First-principles data

Formula & System & Theory & Remark & Result \\
\hline
sulfur atom replacing selenium in a free-standing 2H-WSe₂ monolayer & - & r2SCAN+rVV10 & - & favored charge state with the Fermi energy at the gap centre 0.00 e \\
the gas-phase ligand exchange RhCl3 + BH3 → RhHCl2 + BH2Cl & - & transition-state theory with Eckart tunneling on CCSD(T)//ωB97X-D3(BJ) & not checked against measurements; in ωB97M-V at 300 °C it's limited by collisions, so only an upper bound; a ground state's spin is unsure; part of the path wasn't followed, so the barrier may be higher; needs a change of spin, so may be far slower; overstated, as the saddle lies below the reactants; its basis overbinds saddles with such heavy atoms, so the barrier is probably too low & decadic logarithm of the infinite-pressure rate coefficient in cm³ s⁻¹ molecule⁻¹ for the singlet route at 100 °C -9.2; decadic logarithm of the infinite-pressure rate coefficient in cm³ s⁻¹ molecule⁻¹ for the singlet route at 200 °C -9.2; decadic logarithm of the infinite-pressure rate coefficient in cm³ s⁻¹ molecule⁻¹ for the singlet route at 300 °C -9.1; decadic logarithm of the infinite-pressure rate coefficient in cm³ s⁻¹ molecule⁻¹ for the singlet route at 400 °C -9.1 \\
gaseous AlF2Cl & name: chlorodifluoroaluminium & ωB97M-V//ωB97X-D3(BJ) & not checked against measurements & EA (vertical) 0.10 eV; EA (adiabatic) 0.98 eV; VDE (anion) 2.20 eV \\
free-standing HfO₂ slab (parent phase: monoclinic P21/c, orientation: (110), cation layers: 8) & 38 Å² surface cell, 3 H₂O added to each of the top and bottom faces & r2SCAN+rVV10 & not checked against measurements; sensitive to the arrangement of H & absolute vacuum-level difference between the two surfaces 0.01 eV; ionisation potential shift relative to the clean slab (measured from the bulk valence band maximum, averaged over the two faces) -0.06 eV \\